Calculations on the gas-phase ion-pair formation e⁻ + IrCp(C2H4)2 → Ir(C2H4)2⁺ + Cp⁻ + e⁻ with r2SCAN-D4//ωB97X-D3(BJ) (remark: not checked against measurements; a ground state's spin is unsure) yield a thermochemical threshold E_th(0 K) of 9.35 eV. With HSE06 hybrid DFT, we obtain for O-doped wurtzite Ga0.75Sc0.25N with O on 6.25% of anion sites and charge-compensating vacancies on 2.08% of cation sites (no applied stress, one SQS realization with cell contents Ga35Sc12N45O3, uniformly poled (one domain)) (remark: the same calculation in r2SCAN+rVV10 missed its lab check) a piezoelectric charge coefficient (d33) of 9.1 pm/V, a piezoelectric charge coefficient (d31) of -3.8 pm/V, a piezoelectric charge coefficient (d15) of -3.3 pm/V and a d33,f (clamped film, along c) of 5.74 pm/V.